Calculated properties

theta-Al2O3 (C2/m), F on O's site next to Mg on Al's site, charge -1, spin 1/2, on the O site with 3 Al at a mean 1.83 Å and the Al site with 6 O at a mean 1.93 Å, about C1 symmetry, nucleus: O with 2 Al at 1.74 to 1.79 Å and 1 Mg at 1.99 Å, 3.46 Å from the atom with the most spin; HSE06 (remark: this charge is never the stable one); integrated p spin density inside the atomic PAW sphere 0.025 electrons
monoclinic HfO2 (P21/c, no. 14), defect pair of S incorporated on the O sublattice and an O vacancy (S_O–V_O), charge +1, spin 1/2, on the O site with 3 Hf at a mean 2.08 Å and the O site with 3 Hf at a mean 2.08 Å, about C1 symmetry, nucleus: O with 4 Hf at 2.10 to 2.29 Å, 2.15 Å from the atom with the most spin; HSE06; integrated p spin density inside the atomic PAW sphere 0.014 electrons